Computed values

crystal	symmetry	functional	result
LaMg8Sb6	R-3	r2SCAN+rVV10	electric field gradient (EFG) Vzz at lanthanum nuclei 3.19 ×10²¹ V/m²; ηQ(La) 0.00; absolute value of the nuclear quadrupole coupling constant of lanthanum 15.9 MHz; highest NQR transition frequency for La 3.40 MHz; electric field gradient (EFG) Vzz at antimony nuclei -7.84 ×10²¹ V/m²; ηQ(Sb) 0.17
Rb2Fe4O7	P-31m	r2SCAN+U	hole effective mass mh* in the (001) plane 1.3 m_e
ordered Ca3Mg0.5Zn0.5	I4/mmm	r²SCAN	Ca 3d contribution to N(EF) in states per eV per Ca atom 0.82; Zn 3d contribution to N(EF) in states per eV per Zn atom 0.005
Ni10Sn5P3	P-1	r²SCAN	modulus of rigidity (G) 62.0 GPa; Young's modulus E 162 GPa; lateral contraction ratio ν 0.31; density ρ 8.22 g/cm3; modulus of hydrostatic compression 141 GPa; elastic anisotropy index Aᵁ 0.13
C16H16N2OS	P-1	r2SCAN+rVV10	formation energy per atom -0.10 eV per atom
FrHF2	I4/mcm	r²SCAN	shortest H–F bond length 1.14 Å; shortest Fr–F bond length 3.17 Å
KBa4Cl10	C2/m	r2SCAN+rVV10 shifted to the HSE06 gap	long-wavelength limit of the optical refractive index n∞ 1.82; high-frequency dielectric constant ε∞ 3.33; optical birefringence (λ → ∞) 0.403; refractive-index anisotropy at 589 nm 3.638; threshold energy for direct absorption of 1 per micrometer 2.09 eV; calculated absorption onset energy minus bandgap 0.24 eV
CeTe4Br6	C2/m	r2SCAN+rVV10 shifted to the HSE06 gap	index of refraction along b at a wavelength of 589 nm 2.34; refractive index approximately perpendicular to (001) at a wavelength of 589 nm 2.24; refractive index at 589 nm for light polarized at 4° to a 2.67
perovskite calcium ferrate(IV)	Pnma	HSE06	calculated band gap in one spin channel 2.51 eV
Sc4PdAl12	Im-3m	r²SCAN	Sc 3d contribution to N(EF) in states per eV per Sc atom 0.48; Pd 4d contribution to N(EF) in states per eV per Pd atom 0.069; Al 3p contribution to N(EF) in states per eV per Al atom 0.13
Mg13Fe	C2/m	r²SCAN	electric field gradient (EFG) Vzz at iron nuclei 1.90 ×10²¹ V/m²; ηQ(Fe) 0.68
Mo4Co3	P6/mmm	r²SCAN	ε1 at 633 nm -9.2; dielectric loss factor ε″ at 633 nm wavelength 33